Simulation summary

2H-SnS2, nanosheet, 2L / r2SCAN+D3(BJ) / electron affinity: 5.2 eV; vs measured: SnS2 (P-3m1): electron affinity = 4.16 eV (single crystal, 300 K, slight surface contamination, possible band bending, XPS and IPES)
ordered Mg0.8Zn0.2O, thin film exposing the (100) face, thickness ≈ 13 Å, indexed as {211} in the underlying cubic cell, Sn substituted for the outermost Mg / PBE+D3(BJ) / ionization energy: 5.2 eV
monoclinic ordered Sn0.5Ge0.5Se (space group P2_1/m) / rev-vdW-DF2 / hole mass (harmonic mean over directions): 0.234 m_e
CoCu (space group C2/m) / GGA-PBE / lattice constant a: 9.103 Å / lattice constant b: 2.523 Å / lattice constant c: 4.430 Å / density: 8.828 g/cm³ / mean distance to the nearest neighbour: 2.450 Å / β of the conventional cell: 115.1 °
trigonal YGaIn4N6 (space group P-3m1) / DFT-LDA (remark: doubtful: it includes the strain energy of another functional's geometry) / energy of mixing from YIn2N3 and GaIn2N3 in the P-3m1 structure: 24.46 meV/atom
Y2Sc2InN5 (space group Cm), neutral Y vacancy (site 2 of 2), 30-atom cell, from the pure elements / PET-MAD-S 1.6 (machine-learned potential) / defect formation energy: 9.1 eV
β-TaNO (space group P21/c), (001) surface, 5.1 Å film / AM05 (remark: doubtful: it includes the strain energy of another functional's geometry) / surface energy: 1.7 J/m2
TaNbAl6 (space group C2/m), (010) surface, 3.9 Å film / optB88-vdW / work function: 4.4 eV
CaSeO4 (space group I41/a), N substituting for O, 1 in 16 / HSE06@PBE (remark: doubtful) / theoretical widest gap near the Fermi level: 2.798 eV
β-Si3N4 (space group P6_3/m), (0001) facet, 7.3-Å-thick slab / GGA-PBE / mean distance to the nearest neighbour: 1.687 Å / distance between the film's outermost nuclei: 6.417 Å / shortest distance between two atoms: 1.611 Å
α-SnSe, nanosheet, 2L / rev-vdW-DF2 (remark: doubtful) / cleavage energy: 0.5 J/m2
B3 BeS, (110) facet, 5.2-Å-thick slab / GGA-PBE / surface energy: 0.7 J/m2
trigonal In2AlPAs2 (space group P3m1), neutral V_As (next to 1 Al and 3 In), supercell size: 24 atoms / HSE / theoretical widest gap near the Fermi level: 0.511 eV / theoretical gap between filled and empty levels: 0.000 eV
orthorhombic Y2AlSi2 (space group Immm), (100) facet, 8.2-Å-thick slab / GGA-PBEsol / work function: 3.4 eV
cubic ordered Sc0.5Ga0.5N (space group Fd-3m), (001) facet, 8.7-Å-thick slab / GGA-PBEsol / theoretical band gap: 1.3 eV
InGaAlSb3 (space group Imm2), (100) surface, 11.1 Å film / GGA-PBEsol / ionization energy: 4.6 eV